Formula	Space group	System	Method	Largest screened d-shell local moment in the paramagnetic phase [Bohr magnetons]	Maximum instantaneous local moment of a d shell [Bohr magnetons]
Ga2PtRh3	No. 10	neutral Ga-on-Pt antisite defect, 24-atom cell	PBEsol+DMFT	0.088	1.213
Ni6Cu7Al	Amm2	-	PBEsol+DMFT	0.269	1.018